Task: estimate the r²SCAN result for the Mo-P complex formed by replacing two Cu atoms with one Mo and one P in cubic Cu (Fm3̄m, cubic) (supercell with 108 lattice sites).
Answer: d(Mo–P) in the lowest-energy structure found 2.43 Å